When a Zn atom (neighbours O at 1.87, 1.89 and 1.89 Å; nearest metal Zn at 2.86 Å; 2.53 Å from the defect) at an O vacancy (charge +2; the missing O was bonded to 1 In and 3 Zn; nearest metals Zn at 2.4 Å, Zn at 2.5 Å, Zn at 2.7 Å, Zn at 3.1 Å and In at 3.1 Å) in non-crystalline In-Zn oxide of metal composition In:Zn = 1:5 is calculated with LAK ΔSCF on r2SCAN geometries (remark: not checked against measurements; a learned potential made the glass; includes a lasting rearrangement of the glass; without the cell's charged background, about 0.2 eV higher per unit of positive charge), the Zn 2p BE shift vs. mean Zn BE of the defect-free film is 0.87 eV.
When Zr(MeCp) adsorbed on Al-terminated D023-ZrAl3(110) is calculated with rev-vdW-DF2, the shortest Zr–Al bond length between adsorbate and surface is 2.78 Å, the maximum Zr-C bond length within the adsorbate is 2.54 Å and the maximum C–C bond distance in the adsorbate is 1.50 Å.
When B bound to the Al vacancy in AlTiN₂ in I4₁/amd, No. 141 is calculated with RPBE on rescaled r2SCAN geometries (remark: not checked against measurements; the lone vacancy reconstructs, with one Ti atom moved from its own site to a site of Al), the log₁₀ cv for 50% B trapping at 100 °C (cv in vacancies per host atom) is -49.6, the log₁₀ cv for 50% B trapping at 400 °C (cv in vacancies per host atom) is -27.5 and the log₁₀ cv for 50% B trapping at 800 °C (cv in vacancies per host atom) is -17.3.
When an H atom (of a hydroxyl; nearest O at 0.984 and 1.72 Å; its O has Ga at 1.91 Å (which has 5 O), Zn at 1.93 Å (4 O)) at interstitial H (charge +1; as a hydroxyl; nearest metals Ga at 2.4 Å, Ga at 2.5 Å, Zn at 2.5 Å, Ga at 2.6 Å and Ga at 3.4 Å) in non-crystalline Ga-Zn oxide of metal composition Ga:Zn = 2:1 is calculated with HSE06 on r2SCAN geometries (remark: such values missed their lab check, which had only other elements; a learned potential made the glass; includes a lasting rearrangement of the glass), the ²H quadrupole coupling constant C_Q is 0.230 MHz and the electric field gradient asymmetry parameter is 0.04.
When Os on Ga's site in zinc-blende GaP in F-43m (charge 0, spin 1/2, about C3v symmetry, nucleus: P with 4 Ga at 2.36 Å, 5.88 Å from the atom with the most spin, mean of 3 alike) is calculated with r2SCAN on HSE06 geometries, the Voronoi spin population of the atom is 0.012 electrons.
When initially bare GaAs(110), after adsorbing 3.0 F per nm² (1.35 nm² cell) is calculated with HSE06//r2SCAN+rVV10 (remark: a rebuilt layer, which a real surface needn't reach; r2SCAN+rVV10 missed its lab check on level shifts), the vacuum level offset between the modified and unmodified surfaces (modified minus unmodified), referenced to the bulk-like region of the slab is 0.96 eV.
We ran rev-vdW-DF2 on the reaction Hf(cyclo[CCHCHCHCH])(Cp)* → Hf(Cp)* + cyclo[CCHCHCHCH]* on Si-terminated HfSi(210) (axes b < c < a) and found that its dTS(Hf-C), breaking bond is 2.87 Å, its absolute value of the transition-state imaginary frequency, frozen slab is 45 cm^-1, its net charge on the adsorbate at the saddle point (Bader partitioning) is -0.70 e and its zero-point energy contribution to the forward activation barrier is 0.00 eV.
We ran LAK on r2SCAN geometries on an O atom (bonded to 3 Ga at 1.81 to 1.98 Å) in non-crystalline In-Ga oxide of metal composition In:Ga = 1:5 (defect-free, quenched sample 6) (remark: such values missed their lab check; a learned potential made the glass) and found that its ¹⁷O quadrupolar coupling constant C_Q is 4.46 MHz.